1. InGaZnO4 (space group P2/m, no. 10), N-Li pair (N_O–Li_Zn), ordered cations, at the O site with nearest neighbours 2 Ga + 2 Zn (d_avg = 2.03 Å), spin moment 1 μB in the +1 charge state and 0 μB in the 0 charge state: HISS + one-dimensional multiphonon theory with HSE06 coupling (remark: one charge is never the lowest (negative U); other routes probably dominate; such values missed their lab check badly, and real capture can be far faster) σn(T = 300 K) for direct multiphonon capture of an electron at a defect of charge +1 1.7e-15 cm²
2. cubic Y2O3, Zr substituting for Y, 6-fold O-coordinated Y site, mean distance 2.28 Å, total magnetic moment 1 μB for q = 0 and 0 μB for q = -1, metastable configuration for q = 0: r²SCAN + one-dimensional multiphonon theory with HSE06 coupling (remark: such values missed their lab check badly, and real capture can be far faster) σn(T = 300 K) for direct multiphonon capture of an electron at a defect of charge 0 7.7e-17 cm²
3. corundum (Al2O3), Zr substituting for Al, spin-polarized, total moment 1 μB at charge state 0 and 2 μB at charge state -1: DD-r²SCAN + one-dimensional multiphonon theory with HSE06 coupling (remark: depends on where the coupling is taken; such values missed their lab check badly, and real capture can be far faster) σn(T = 300 K) for direct multiphonon capture of an electron at a defect of charge 0 2.4e-16 cm²
4. rutile (TiO2), Fe substituting for Ti, spin-polarized, total moment 3 μB at charge state +1 and 4 μB at charge state 0: r²SCAN + one-dimensional multiphonon theory with HSE06 coupling (remark: one charge is never the lowest (negative U); the spin is unsure; depends on the cell's size; the host also self-traps holes; other routes probably dominate; such values missed their lab check badly, and real capture can be far faster) direct non-radiative multiphonon capture cross-section for holes at room temperature, defect initially in charge state 0 3e-18 cm²
5. β-Si3N4 (space group P63/m), Ti on Si's site next to interstitial H, net spin 0 μB at charge +1 and 1 μB at charge 0, in a metastable form at charge 0: HSE06 + one-dimensional multiphonon theory (remark: other routes probably dominate; depends on where the coupling is taken; such values missed their lab check badly, and real capture can be far faster) direct non-radiative multiphonon capture cross-section for holes at room temperature, defect initially in charge state 0 5.7e-23 cm², direct non-radiative multiphonon capture cross-section for holes at 150 K, defect initially in charge state 0 3.8e-23 cm², direct non-radiative multiphonon capture cross-section for holes at 450 K, defect initially in charge state 0 1.7e-22 cm², direct multiphonon rate coefficient for hole capture at room temperature into the defect with initial charge q = 0 6.6e-16 cm³/s, activation energy of the hole capture cross section near 300 K for charge state 0 0.05 eV
6. monoclinic ZrO2 (space group P21/c, no. 14), N substituting for O, 3-fold Zr-coordinated O site, mean distance 2.09 Å, total magnetic moment 1 μB for q = +2 and 0 μB for q = +1, metastable configuration for q = +2: DD-r²SCAN + one-dimensional multiphonon theory with HSE06 coupling (remark: one charge is never the lowest (negative U); the host also self-traps holes; such values missed their lab check badly, and real capture can be far faster) direct non-radiative multiphonon capture cross-section for holes at room temperature, defect initially in charge state +1 1.4e-18 cm²
7. baddeleyite-type HfO2, N-Ti pair (N_i–Ti_Hf), spin-polarized, total moment 1 μB at charge state +2 and 0 μB at charge state +1: HSE06 + one-dimensional multiphonon theory (remark: a lower electronic state was found; the host also self-traps holes; from an extrapolated curve; such values missed their lab check badly, and real capture can be far faster) direct non-radiative multiphonon capture cross-section for holes at room temperature, defect initially in charge state +1 2.5e-17 cm², direct non-radiative multiphonon capture cross-section for holes at 150 K, defect initially in charge state +1 3.6e-18 cm², direct non-radiative multiphonon capture cross-section for holes at 450 K, defect initially in charge state +1 5.5e-17 cm², direct multiphonon rate coefficient for hole capture at room temperature into the defect with initial charge q = +1 1.6e-10 cm³/s, activation energy of the hole capture cross section near 300 K for charge state +1 0.06 eV
8. beta-Ga2O3 (space group C2/m, no. 12), vacancy-Sn pair (v_O–Sn_Ga), Ga site of CN 6 (mean Ga–O 2.00 Å) plus O site of CN 4 (mean O–Ga 2.01 Å), net spin 1 μB at charge +2, 0 μB at charge +1, metastable at charges +2 and +1: HISS + one-dimensional multiphonon theory with HSE06 coupling (remark: one charge is never the lowest (negative U); the pair isn't bound at some charges; such values missed their lab check badly, and real capture can be far faster) σn(T = 300 K) for direct multiphonon capture of an electron at a defect of charge +2 3e-14 cm²
9. wurtzite ZnO (space group P63mc), Cu on Zn's site next to a vacancy of Zn, net spin 4 μB at charge +1 and 3 μB at charge 0: HSE06 + one-dimensional multiphonon theory (remark: the spin is unsure; the carrier changes its orbital on the way; near or past the s-wave limit, so it only shows fast capture; such values missed their lab check badly, and real capture can be far faster) direct non-radiative multiphonon capture cross-section for holes at room temperature, defect initially in charge state 0 2.4e-14 cm², direct non-radiative multiphonon capture cross-section for holes at 150 K, defect initially in charge state 0 3.7e-14 cm², direct non-radiative multiphonon capture cross-section for holes at 450 K, defect initially in charge state 0 1.9e-14 cm², direct multiphonon rate coefficient for hole capture at room temperature into the defect with initial charge q = 0 2.2e-07 cm³/s, activation energy of the hole capture cross section near 300 K for charge state 0 -0.02 eV
10. rutile SnO2, Mg substituting for Sn, spin-polarized, total moment 1 μB at charge state -1 and 0 μB at charge state -2: r²SCAN + one-dimensional multiphonon theory with HSE06 coupling (remark: from an extrapolated curve; near or past the s-wave limit, so it only shows fast capture; such values missed their lab check badly, and real capture can be far faster) direct non-radiative multiphonon capture cross-section for holes at room temperature, defect initially in charge state -2 2.7e-13 cm²
11. GaN, Be-B pair (Be_Ga–B_Ga), spin-polarized, total moment 1 μB at charge state 0 and 0 μB at charge state -1: DD-r²SCAN + one-dimensional multiphonon theory with HSE06 coupling (remark: the pair isn't bound at some charges; from an extrapolated curve; other routes probably dominate; such values missed their lab check badly, and real capture can be far faster) direct non-radiative multiphonon capture cross-section for holes at room temperature, defect initially in charge state -1 1.2e-14 cm²
12. rhombohedral LaAlO3 (space group R-3c), Co on Al's site, net spin 0 μB at charge 0 and 1 μB at charge -1, in a metastable form at charge -1: r²SCAN + one-dimensional multiphonon theory with HSE06 coupling (remark: a lower electronic state was found; other routes probably dominate; such values missed their lab check badly, and real capture can be far faster) direct non-radiative multiphonon capture cross-section for holes at room temperature, defect initially in charge state -1 4.9e-22 cm²
13. C (space group Fd-3m, no. 227), substitutional Zr, spin-polarized, total moment 0 μB at charge state 0 and 1 μB at charge state -1: HSE06 + one-dimensional multiphonon theory (remark: such values missed their lab check badly, and real capture can be far faster) σn(T = 300 K) for direct multiphonon capture of an electron at a defect of charge 0 1.6e-15 cm², σn(T = 150 K) for direct multiphonon capture of an electron at a defect of charge 0 1.3e-15 cm², σn(T = 450 K) for direct multiphonon capture of an electron at a defect of charge 0 1.5e-15 cm², direct multiphonon rate coefficient for electron capture at room temperature into the defect with initial charge q = 0 2.7e-08 cm³/s, thermal activation energy of σn near 300 K, electron capture at q = 0 0.00 eV
14. Si, C-C pair (C_Si–C_Si), spin-polarized, total moment 1 μB at charge state -1 and 0 μB at charge state -2: HSE06 + one-dimensional multiphonon theory (remark: the pair isn't bound at some charges; such values missed their lab check badly, and real capture can be far faster) σn(T = 300 K) for direct multiphonon capture of an electron at a defect of charge -1 1.3e-16 cm², σn(T = 150 K) for direct multiphonon capture of an electron at a defect of charge -1 5.4e-17 cm², σn(T = 450 K) for direct multiphonon capture of an electron at a defect of charge -1 1.8e-16 cm², direct multiphonon rate coefficient for electron capture at room temperature into the defect with initial charge q = -1 2.8e-09 cm³/s, thermal activation energy of σn near 300 K, electron capture at q = -1 0.02 eV
15. hexagonal La2O3 (space group P-3m1, no. 164), Si substituting for La, spin-polarized, total moment 0 μB at charge state +1 and 1 μB at charge state 0: r²SCAN + one-dimensional multiphonon theory with HSE06 coupling (remark: one charge is never the lowest (negative U); depends on the cell's size; from an extrapolated curve; such values missed their lab check badly, and real capture can be far faster) σn(T = 300 K) for direct multiphonon capture of an electron at a defect of charge +1 2.4e-15 cm²
16. h-BN (space group P63/mmc), Al on B's site, net spin 0 μB at charge 0 and 1 μB at charge -1: HISS + one-dimensional multiphonon theory with HSE06 coupling (remark: one charge is never the lowest (negative U); one vibration describes it poorly; from an extrapolated curve; such values missed their lab check badly, and real capture can be far faster) σn(T = 300 K) for direct multiphonon capture of an electron at a defect of charge 0 6.3e-18 cm²
17. HfZrO4 (space group Pc), interstitial N, net spin 0 μB at charge +1 and 1 μB at charge 0: HISS + one-dimensional multiphonon theory with HSE06 coupling (remark: a lower electronic state was found; one vibration describes it poorly; the carrier changes its orbital on the way; from an extrapolated curve; other routes probably dominate; such values missed their lab check badly, and real capture can be far faster) σn(T = 300 K) for direct multiphonon capture of an electron at a defect of charge +1 1.9e-16 cm²
18. rutile GeO2 (space group P42/mnm), Cu on Ge's site, net spin 3 μB at charge 0 and 2 μB at charge -1: HISS + one-dimensional multiphonon theory with HSE06 coupling (remark: the carrier changes its orbital on the way; from an extrapolated curve; near or past the s-wave limit, so it only shows fast capture; such values missed their lab check badly, and real capture can be far faster) direct non-radiative multiphonon capture cross-section for holes at room temperature, defect initially in charge state -1 9.3e-13 cm²
19. alpha-quartz SiO2, Li-S pair (Li_i–S_O), spin-polarized, total moment 1 μB at charge state 0 and 0 μB at charge state -1: DD-r²SCAN + one-dimensional multiphonon theory with HSE06 coupling (remark: one charge is never the lowest (negative U); depends on where the coupling is taken; such values missed their lab check badly, and real capture can be far faster) σn(T = 300 K) for direct multiphonon capture of an electron at a defect of charge 0 4e-17 cm²